First-principles data

| Crystal | Symmetry | Method | Result |
|---|---|---|---|
| calcium lanthanum platinum oxide (CaLa2PtO6) | P21/c, #14 | HSE06 | calculated energy band gap 4.12 eV |
| zinc-blende InP | F-43m, #216 | HSE06 | hole Fermi surface complexity factor (HSE06) 2.1; smallest principal hole effective mass (HSE06) 0.54 m0; HSE06-calculated hole mass mh along the highest-mass direction 0.54 m0; minimum vertical separation between the two highest valence bands near the VBM (HSE06) 0.00 eV; assured p-type complexity factor at the HSE06 level 2.1; assured DOS mass md* for holes from HSE06 0.88 m0 |